AlMg2NaS3Se in Cm; HSE06 hybrid DFT; NaMg2AlS4–NaMg2AlSe4 mixing energy (I-42m endmembers as reference): 2.772 meV atom⁻¹
AlMg2NaSSe3 in Cm; HSE06 hybrid DFT; NaMg2AlS4–NaMg2AlSe4 mixing energy (I-42m endmembers as reference): 2.529 meV atom⁻¹